rhombohedral Sn2HfSe6 (space group R-3, rhombohedral), 2D form, number of layers: 1 by HISS => calculated band-gap energy 1.5 eV
CaHgBr2 (space group R-3m), (11-20) surface, 6.2 Å film by HSE06 hybrid DFT => mean distance to the closest neighbouring atom 3.002 angstrom, separation of the film's two opposite outermost atomic planes 4.359 angstrom, minimum nearest-neighbour distance 2.736 angstrom
monoclinic TiZrSe2Te2 (space group Pm, monoclinic), 2D form, 2-layer-thick film by r2SCAN+D3(BJ) => cleavage energy E_cl 0.4 J/m²
Ti5MoMn6 (space group Immm), (001) surface, 6.2 Å film by DFT (PBEsol) => electron work function 4.7 eV
UNCl (space group P4/nmm) by DFT (PBEsol) => largest local spin magnetic moment μ_spin 1.548 μB
monoclinic Sr2Ba2N2FBr (space group P2/m, monoclinic) by r2SCAN meta-GGA (remark: doubtful: the cell and its end members may not have kept one structure) => enthalpy of mixing ΔH_mix from the R-3m end members Ba4N2FBr and Sr4N2FBr 30.47 meV/atom
monoclinic SnTi2HfS8 (space group C2/m, monoclinic) by DFT (PBEsol) => DOS near E_F (about ±0.4 eV) 0.210 states/eV per atom
Sc2Zn2Sn (space group P4/mbm), (100) surface, 13.6 Å film by HSE06 hybrid DFT => DOS near E_F (about ±0.2 eV) 0.493 states/eV per atom